When a single gas-phase pair of neutral In and Ta atoms (lowest-energy state found, with respect to the isolated atoms) is calculated with scalar-relativistic MP2 (remark: not checked against measurements; lacks spin-orbit coupling, which matters here), the interaction energy (1.8 Å apart) is 8.726 eV, the interaction energy (2 Å apart) is 2.716 eV, the interaction energy (2.2 Å apart) is 0.106 eV, the interaction energy (2.4 Å apart) is -0.805 eV and the interaction energy (2.6 Å apart) is -1.292 eV.
When the Cl-transfer step from adsorbed MoCl5 to the Mo(110) surface, MoCl5* → MoCl4* + Cl* is calculated with optB88-vdW//rev-vdW-DF2 (remark: this method puts whole depositions too far uphill), the reaction energy (each species adsorbed separately) is -1.41 eV.
When an In atom (neighbours O at 2.06, 2.07, 2.16, 2.17 and 2.25 Å; nearest metal Ga at 2.91 Å; 6.5 Å from the defect) at an O vacancy (charge +1; the missing O was bonded to 2 In and 1 Ga; nearest metals In at 2.4 Å, In at 2.5 Å, Ga at 3.1 Å, Ga at 3.1 Å and In at 3.5 Å) in amorphous InGaZnO4 of low density (5.24 g/cm³) is calculated with LAK on r2SCAN geometries (remark: a learned potential made the glass; this form is never the stable one in HSE06), the net s spin on the atom (in its PAW sphere) is 0.003 electrons, the net p spin on the atom (in its PAW sphere) is 0.002 electrons and the net d spin on the atom (in its PAW sphere) is 0.000 electrons.
We ran PBE0-D3(BJ) on the gas-phase reaction ZnH(iBu) → ZnH2 + Me2C=CH2 and found that its magnitude of the transition state's imaginary frequency is 791 cm-1, its C-H distance in the transition state (breaking bond) is 1.680 Å, its Zn-C distance in the transition state (breaking bond) is 2.077 Å and its Zn-H distance in the transition state (forming bond) is 1.658 Å.
We ran RPBE//rev-vdW-DF2 on the reaction Ta(CH3O)5(g) + Si2Cl6(g) → TaSi2(s) + 5 CO(g) + 9/2 H2(g) + 6 HCl(g) (remark: this method missed its lab check, putting depositions too far uphill) and found that its electronic reaction energy is 13.00 eV, its reaction free energy with each gas at 1 bar (200 °C) is 2.54 eV, its reaction free energy with each gas at 1 bar (300 °C) is 0.75 eV and its reaction free energy with each gas at 1 bar (400 °C) is -1.04 eV.
When a Zn atom (neighbours O at 1.92, 1.95, 2.00 and 2.12 Å; nearest metal Zn at 2.77 Å; 5.04 Å from the defect) at an O vacancy (charge +1; the missing O was bonded to 1 Ga and 3 Zn; nearest metals Ga at 2.0 Å, Zn at 2.1 Å, Zn at 2.3 Å, Zn at 2.4 Å and Zn at 3.5 Å) in amorphous Ga-Zn mixed oxide with a molar Ga-to-Zn ratio of 1:2 is calculated with HSE06 on r2SCAN geometries (remark: a learned potential made the glass; this form is never the stable one in HSE06), the net s spin on the atom (in its PAW sphere) is 0.003 electrons, the net p spin on the atom (in its PAW sphere) is 0.003 electrons and the net d spin on the atom (in its PAW sphere) is 0.001 electrons.
We ran GGA-PBEsol on Ruddlesden-Popper Sr3Ti2O7 with 2 Sr replaced by La and 2 Ti replaced by Al per 2 formula units (lowest arrangement found, stress-free, space group P21/m, the ideal Ruddlesden-Popper cell's axes a ≤ b, single domain at 0 K and fixed strain) (remark: the same calculation in r2SCAN+rVV10 missed its lab check; its symmetry isn't settled) and found that its lowest principal static permittivity is 19.9, its middle principal static permittivity is 34.2 and its highest principal static permittivity is 36.4.
When the reaction MoO(HCl)(NH2)Cl2* → MoO(NH2)Cl2* + HCl* on Mo/N-terminated β-Mo2N(001) is calculated with optB88-vdW//rev-vdW-DF2 (remark: the same calculation in rev-vdW-DF2 missed its lab check; the saddle is mainly another motion than the bond's breaking), the activation barrier from the adsorbed reactant is 0.69 eV.
We ran r2SCAN+rVV10 on one CH4 molecule in P-doped amorphous SiO2 (PSG) with eight Si atoms for every P atom (simulation cell Si32P4O74) (guest stationary in the most stable position of one cell, its centre 2.99 Å from the nearest atom of the empty glass, nearest guest–host pair H–O at 2.53 Å) (remark: the glass is a bond-switching model) and found that its harmonic wavenumber of the guest with the glass held still (highest mode) is 3150 cm-1, its harmonic wavenumber of the guest with the glass held still (2nd highest mode) is 3140 cm-1, its harmonic wavenumber of the guest with the glass held still (3rd highest mode) is 3120 cm-1, its harmonic wavenumber of the guest with the glass held still (4th highest mode) is 3010 cm-1, its harmonic wavenumber of the guest with the glass held still (5th highest mode) is 1560 cm-1 and its harmonic wavenumber of the guest with the glass held still (6th highest mode) is 1550 cm-1.
When an interstitial carbon atom (C_i) in β-silicon nitride (P63/m) (charge +4, atom: N with 1 C at 1.38 Å and 3 Si at 1.91 to 1.95 Å, 1.4 Å from the defect) is calculated with PBEsol ΔSCF on r2SCAN geometries (remark: such values missed their lab check; less sure, as charge may have moved towards the hole), the core-level N 1s binding-energy shift (relative to the same site in the perfect crystal) is 4.60 eV and the core-level N 1s binding-energy shift (relative to the mean over N's sites in the perfect crystal) is 4.31 eV.
When a substitutional lithium impurity at the hafnium site (Li_Hf) in monoclinic hafnium oxide (P21/c) (M_tot = 3 μ_B at q = +2, M_tot = 2 μ_B at q = +1) is calculated with HISS (remark: the same atoms are lower as another defect; the spin is unsure; the host also self-traps holes; such values missed their lab check), the vertical photoionization energy (hole release from charge +2) is 2.22 eV.
When a single gas-phase pair of neutral Cl and Zn atoms (collision treated classically, repulsive wall only, lowest state found, as a function of relative translational energy) is calculated with scalar-relativistic CCSD(T) (remark: not checked against measurements), the momentum-transfer cross section (at 100 eV) is 3.19 Å², the momentum-transfer cross section (at 300 eV) is 1.87 Å², the momentum-transfer cross section (at 1000 eV) is 0.986 Å² and the momentum-transfer cross section (at 3000 eV) is 0.471 Å².
We ran r²SCAN on B on Si's site in 4H-SiC (P63mc) (4H polytype, charge -1, on the Si site with 4 C at 1.89 to 1.90 Å) (remark: such values missed their lab check; the frozen core may make Si's shifts 10 to 20% too large) and found that its initial-state Si 2p binding-energy shift from the perfect crystal (mean over 12 atoms 3.0 Å from the defect's centre) is -0.48 eV.
When the gas-phase reaction Sr(NEt2)2 → Sr(NEt2) + NEt2 is calculated with a collision-limit estimate on PBE0-D3(BJ) (remark: not checked against measurements), the log10 of an upper bound on the high-pressure rate constant in s⁻¹ (200 °C) is -8.9, the log10 of an upper bound on the high-pressure rate constant in s⁻¹ (300 °C) is -4.0 and the log10 of an upper bound on the high-pressure rate constant in s⁻¹ (400 °C) is -0.6.
We ran PBE0-D3(BJ)//ωB97X-D3(BJ) on the gas-phase dissociative ionization e⁻ + TaCl3(NEtMe) → TaCl2(NEtMe) + Cl⁺ + 2 e⁻ (remark: not checked against measurements; a ground state's spin is unsure) and found that its thermochemical threshold energy at 0 K is 17.69 eV.
When the reaction SiH2* → SiH* + H* (decomposition of an adsorbed fragment; the group's H moves to a surface Si atom that is two bonds from its site) bridging the two atoms of one dimer (Si and Si) on otherwise clean Si(001)-2×1, strained by −1.5% in its plane (2.29 nm² cell) is calculated with RPBE//r2SCAN+rVV10 (remark: r2SCAN+rVV10 missed its lab check on barriers; the path was followed in a higher electronic state), the activation barrier is 1.04 eV and the reverse barrier is 0.80 eV.